First-principles data

| Formula | Space group | Theory | Remark | Potential of zero charge (r2SCAN) [V] | Double layer capacitance per unit area, Cdl, from r²SCAN [μF/cm²] |
|---|---|---|---|---|---|
| InSn4Sb | R-3m, #166 | r²SCAN | on (0001) | 0.18 | 13.5 |